Simulation summary

Crystal	Symmetry	System	Functional	Result
Ni₂GaSb	Pmn2₁, No. 31	[001] axis strained uniaxially by -1.2%	GGA-PBEsol	longest Ni–neighbour distance in the first coordination sphere 3.036 angstrom; mean transverse strain ε_trans 0.403 %
Co2Ni3Si10	C2/m	-2% biaxial strain in the (001) plane	GGA-PBE	longest Ni–neighbour distance in the first coordination sphere 2.354 angstrom; out-of-plane strain normal to (001) 1.895 %
Pt3NiSi4	Cmc21	-3% biaxial strain in the (001) plane	GGA-PBEsol	longest Ni–neighbour distance in the first coordination sphere 2.916 angstrom; out-of-plane strain normal to (001) 3.036 %
PbNiCl₄	C2/m, No. 12	-4.5% (100) biaxial strain	rev-vdW-DF2	longest Ni–neighbour distance in the first coordination sphere 2.418 angstrom; out-of-plane strain normal to (100) 5.256 %